Computed values

| Compound | Space group | Functional | S-wave velocity of the polycrystalline material [km s⁻¹] | Θ_D (elastic) [K] |
|---|---|---|---|---|
| SnTiZr2O8 | C222, orthorhombic | MACE-MPA-0 (machine-learned potential) | 2.844 | 396.7 |
| Mn5Te6 | R-3, rhombohedral | DFT-PBEsol | 2.090 | 247.2 |